Calculations on thermal atomic layer deposition of rhodium on the Rh(111) surface from Rh(Me-amd)(CO)<sub>2</sub> and Al(CH<sub>3</sub>)<sub>3</sub> (doses: 10 Pa for 2 s then 100 Pa for 10 s, with 5 s purges, Me-amd: N,N'-dimethylacetamidinate) with a mean-field microkinetic model on rev-vdW-DF2 (worse than guessing on published processes) (remark: this model missed its lab check; the model has no sink for the precursor's carbon, so any that stays limits growth; unlimited, CVD-like growth from an endless supply of gas, off the film's composition, with solid C favoured; the co-reactant alone keeps depositing its own metal) yield a net Rh deposition per ALD cycle at 300 °C of 1.7 atoms/nm².
Calculations on RhSi growth on the Si-terminated (011) surface of MnP-type RhSi (lattice parameters b < a < c) by thermal ALD with Rh(CH<sub>2</sub>CHCH<sub>2</sub>)<sub>3</sub> first and SiH<sub>3</sub>Cl second (doses: 10 Pa for 2 s then 100 Pa for 10 s, with 5 s purges) with a mean-field microkinetic model on r2SCAN+rVV10//rev-vdW-DF2 (worse than guessing on published processes) (remark: this model missed its lab check; growth from the precursor alone may be false; the precursor already loosens a ligand as it lands; the model has no sink for the precursor's carbon, so any that stays limits growth; some by-products' volatility is assumed; self-limited growth, with solid SiC favoured) yield a net Rh deposition per ALD cycle at 100 °C of 0.16 atoms/nm², a net Si deposition per ALD cycle at 100 °C of 0.21 atoms/nm², a net Rh deposition per ALD cycle at 200 °C of 3.0 atoms/nm² and a net Si deposition per ALD cycle at 200 °C of 3.9 atoms/nm².